Calculated properties

Compound	Case	Theory	Remark	Result
Si<sub>0.5</sub>Ge<sub>0.5</sub>(100)-(2×1):Cl with one Cl per dimer atom	Ga atom (in C2H6Ga; bonded to 2 C, and to 2 Cl of the surface) of reacted GaMe3 (split into C2H6ClGa (with Cl from the slab, on Cl) and CH3 (on Ge)), adsorbate coverage of 0.82 per nm²	HSE06 ΔSCF on r2SCAN+rVV10 geometries	its lab check passed, but had no case like this; one random arrangement of the alloy; its calibration, in a metal, may not carry over; other products may be lower	E<sub>B</sub>(Ga 2p3/2) (adsorbate-free surface E<sub>vac</sub> = 0, calibrated to one experimental line) 1123.05 eV
bare β-Ga2O3(010)	surface Ga atom (bonded to H and 3 O; 0.1 Å above the adsorbate-free surface's top heavy atom) beside reacted GeH4 (split into GeH3 (on O) and H (on Ga)), coverage 0.73 per nm²	HSE06 ΔSCF on r2SCAN+rVV10 geometries	its lab check passed, but had no case like this; the surface is metastable, as it has a lower form; its calibration, in a metal, may not carry over; other products may be lower	E<sub>B</sub>(Ga 2p3/2) (adsorbate-free surface E<sub>vac</sub> = 0, calibrated to one experimental line) 1123.09 eV
bare GaAs(110)	surface Ga atom (bonded to 3 As, and to O of the adsorbate; 0.5 Å below the adsorbate-free surface's top heavy atom) beside reacted H2O2 (split into H2O (on Ga) and O (on As and Ga)), coverage 0.74 per nm²	HSE06 ΔSCF on r2SCAN+rVV10 geometries	its lab check passed, but had no case like this; its calibration, in a metal, may not carry over; other products may be lower	E<sub>B</sub>(Ga 2p3/2) (adsorbate-free surface E<sub>vac</sub> = 0, calibrated to one experimental line) 1121.94 eV
bare GaN(10-10)	surface Ga atom (bonded to 3 N, and to Cl of the adsorbate; 0.2 Å below the adsorbate-free surface's top heavy atom; one of 3 alike) beside reacted Si2Cl6 (split into Cl4Si2 (on Ga and N) and 2 × Cl (on Ga)), coverage 1.01 per nm²	r2SCAN ΔSCF on r2SCAN+rVV10 geometries	its lab check passed, but had no case like this; its calibration, in a metal, may not carry over; other products may be lower	E<sub>B</sub>(Ga 2p3/2) (adsorbate-free surface E<sub>vac</sub> = 0, calibrated to one experimental line) 1122.02 eV
clean In<sub>0.5</sub>Ga<sub>0.5</sub>As(110) surface	surface Ga atom (bonded to 3 As, and to O of the adsorbate; 2.6 Å below the adsorbate-free surface's top heavy atom) beside intact adsorbed O2, adsorbate coverage of 0.69 per nm²	HSE06 ΔSCF on r2SCAN+rVV10 geometries	its lab check passed, but had no case like this; the alloy is an ordered stand-in; its calibration, in a metal, may not carry over; a bond of the surface opens	E<sub>B</sub>(Ga 2p3/2) (adsorbate-free surface E<sub>vac</sub> = 0, calibrated to one experimental line) 1121.94 eV
amorphous InGaZnO<sub>4</sub> with 6.9 OH groups/nm²	surface Ga atom (bonded to 4 O; 4.7 Å below the adsorbate-free surface's top heavy atom) beside the adsorbed product of the step O-H* + O-AlCl2* → (O)2AlCl* + HCl (earlier: AlCl3 monomer binds at O-H and loses Cl as HCl), adsorbate coverage of 0.86 per nm²	PBEsol ΔSCF on r2SCAN+rVV10 geometries	its lab check passed, but had no case like this; one small patch, and a learned potential made the glass; the surface is metastable, as it has a lower form; its calibration, in a metal, may not carry over; the product may have lower forms	E<sub>B</sub>(Ga 2p3/2) (adsorbate-free surface E<sub>vac</sub> = 0, calibrated to one experimental line) 1121.33 eV
adsorbate-free Co(0001)	Ga atom (bonded to 3 C, and to 3 Co of the surface) of intact adsorbed GaEt3, adsorbate coverage of 1.19 per nm²	RPBE ΔSCF on r2SCAN+rVV10 geometries	its lab check passed, but had no case like this; its calibration, in a metal, may not carry over; at best metastable, as a reacted form is lower	E<sub>B</sub>(Ga 2p3/2) (E<sub>F</sub> = 0, calibrated to one experimental line) 1115.65 eV